{"formula": "amorphous InGaZnO4 of low density (4.75 g/cm³)", "case": "O atom (bonded to 1 In, 1 Ga and 1 Zn; 2.74 Å from the defect) at interstitial H (charge -1; as H on metal; nearest metals Ga at 1.6 Å, In at 2.9 Å, Zn at 2.9 Å, In at 3.1 Å and Zn at 3.1 Å)", "xc": "HSE06 on r²SCAN geometries", "remark": "such values missed their lab check; a learned potential made the glass; the structure isn't a minimum in HSE06; usually not the lowest form at this charge; includes a lasting rearrangement of the glass; the sign means little, as η is near 1", "¹⁷O QCC (C_Q) [MHz]": -4.45}
{"formula": "amorphous In-Ga-O with In:Ga = 3:1", "case": "O atom (neighbours In at 2.07 Å (which has 6 O), In at 2.10 Å (6 O), In at 2.10 Å (5 O); 2.62 Å from the defect) at interstitial H (charge -1; as H on metal; nearest metals In at 1.8 Å, In at 2.1 Å, In at 3.1 Å, In at 3.5 Å and In at 3.7 Å)", "xc": "HSE06 on r²SCAN geometries", "remark": "such values missed their lab check; a learned potential made the glass; usually not the lowest form at this charge", "¹⁷O QCC (C_Q) [MHz]": 5.98, "quadrupolar asymmetry parameter ηQ": 0.24}
{"formula": "amorphous indium gallium zinc oxide with an atomic ratio of In:Ga:Zn = 2:1:2", "case": "O atom (neighbours Zn at 1.97 Å (which has 4 O), Zn at 2.03 Å (4 O), In at 2.20 Å (5 O), In at 2.23 Å (6 O); 2.71 Å from the defect) at interstitial H (charge -1; as H on metal; nearest metals In at 1.9 Å, In at 2.0 Å, Zn at 3.1 Å, Zn at 3.3 Å and Zn at 3.5 Å)", "xc": "LAK on r²SCAN geometries", "remark": "such values missed their lab check; a learned potential made the glass; usually not the lowest form at this charge; includes a lasting rearrangement of the glass", "¹⁷O QCC (C_Q) [MHz]": -2.62, "quadrupolar asymmetry parameter ηQ": 0.40}
{"formula": "amorphous indium gallium zinc oxide with an atomic ratio of In:Ga:Zn = 1:1:2", "case": "O atom (bonded to 1 Ga and 3 Zn at 1.87 to 2.09 Å), pristine structure from quench run 5", "xc": "r²SCAN with semicore states", "remark": "such values missed their lab check; a learned potential made the glass", "¹⁷O QCC (C_Q) [MHz]": 2.58}